DFT results

DFT-r2SCAN gives W3Au on amorphous HfO2 (remark: a learned potential made the glass; this method failed a lab check: effective work function on HfO₂) an eWF of 4.136 eV.

r2SCAN+rVV10 gives GdSb(100) (Fm-3m) deposited on Co2Si(101) (Pnma) a W_sep of 2.38 J/m², a shortest interatomic distance across the interface of 2.49 Å and a work function difference (GdSb minus Co2Si) of -0.88 eV.

r2SCAN+rVV10 with HSE06 band edges predicts that the Co(0001)–CaO(110) (rock salt type) interface has an n-type Schottky barrier of 2.00 eV.

DFT-r2SCAN predicts that ZnO(0001) with a PdSn3 overlayer has a specific interface energy γ_i of 1.00 J/m².

r2SCAN with HSE06 band edges predicts that Cr3Zr on amorphous ZrO2 (remark: a learned potential made the glass; doubtful) has a p-type Schottky barrier of 4.16 eV.

r2SCAN with hybrid band edges predicts that a-Nb0.9Nd0.1O2.4 on a 4H-SiC substrate (remark: a learned potential made the glass; 4f levels left out) has a valence-band offset ΔE_v (barrier for holes) of 2.412 eV.

r2SCAN+rVV10 gives ZrN(100) (Fm-3m) deposited on ZrOS(110) (P2_13) (remark: this method failed a lab check: work of separation) a W_sep of 1.22 J/m².

r2SCAN+rVV10 predicts that AlO2H(100) (Pnma) deposited on La2SiO5(010) (P2_1/c) has a W_sep of 0.82 J/m², a shortest interatomic distance across the interface of 1.74 Å and an interface dipole (ID) of 0.91 eV.

r2SCAN+rVV10 predicts that Fd-3m Bi2Ru2O7(100) on Cmcm CrB(010) has a W_sep of 2.59 J/m², a shortest interatomic distance across the interface of 1.63 Å and a work function difference (Bi2Ru2O7 minus CrB) of 0.22 eV.

r2SCAN+rVV10 with HSE06 band edges gives Pm-3m CoAl(110) on P63/mmc InGaO3(11-20) (remark: this method failed a lab check: a barrier's change between two metals on one substrate) an n-type Schottky barrier of 0.25 eV and a p-type Schottky barrier of 3.05 eV.

r2SCAN+rVV10 with HSE06 band edges predicts that the Rh(001)–MoO3(100) (molybdite type) interface has an n-type Schottky barrier of 0.39 eV.

HSE06 + spin-orbit coupling predicts that a Ge/Zn0.75Mg0.25Se heterostructure, pseudomorphic on Ge(110) (remark: this method failed a lab check: barrier for electrons) has a conduction band step from Ge to Zn0.75Mg0.25Se of 0.119 eV.

DFT-r2SCAN gives a-Al2O3 covered by largely disordered Tl3Cr, interfacial oxygen 4.5 nm⁻² (remark: a learned potential made the glass; this method failed its lab check) an eWF of 4.910 eV.

r2SCAN with HSE06 band edges gives diamond(110) with a WN overlayer (remark: this method failed its lab check) an n-type Schottky barrier of 4.23 eV and a p-type Schottky barrier of 1.06 eV.

DFT-r2SCAN predicts that InGaAs2(001) with a LaNi3 overlayer has a specific interface energy γ_i of -1.59 J/m².

r2SCAN+rVV10 with HSE06 band edges predicts that the La2O2Se(0001) (P-3m1)/As2Te3(001) (C2/m) heterointerface has a valence band step from As2Te3 to La2O2Se of -0.26 eV and a conduction band step from As2Te3 to La2O2Se of 2.33 eV.